First-principles data

| Formula | Space group | Case | Theory | Calculated energy band gap [eV] | measured |
|---|---|---|---|---|---|
| cubic perovskite CsCdF3 | - | - | DFT (LDA) | 3.2 | - |
| GeSiO4 | P321 | - | DFT-PBE | 3.9 | - |
| rock-salt TiN | Fm-3m | +3% biaxial strain in the (001) plane | DFT-PBE | 0.0 | unstrained TiN (rock-salt (B1), Fm-3m): band gap = 0 eV (a metal, no gap) |
| La2Au4AgPb | R-3m, rhombohedral | under biaxial strain of -2% in the (10-10) plane | DFT-PBE | 0.0 | - |
| NbSi3C3Sn | Cm, monoclinic | fixed GeSi3C3Sn cell | DFT-PBE | 0.0 | - |
| elpasolite Rb2KScF6 | - | - | DFT-PBEsol | 6.5 | - |
| H2CdGeO4 | Pm, monoclinic | under biaxial strain of -1% in the (001) plane | DFT-PBEsol | 1.4 | - |
| WSe3 | P4/ncc, tetragonal | - | DFT-PBEsol | 0.4 | - |